At the HSE06 ΔSCF on r²SCAN+rVV10 geometries level, an N atom (bonded to 2 H and N) of intact adsorbed N2H4 on bare, unpassivated (110) GaAs (at a coverage of 0.74/nm²) (remark: its lab check passed, but had no case like this) shows a N 1s binding energy (referenced to the vacuum level of the adsorbate-free surface, calibrated to one measured line) of 405.48 eV.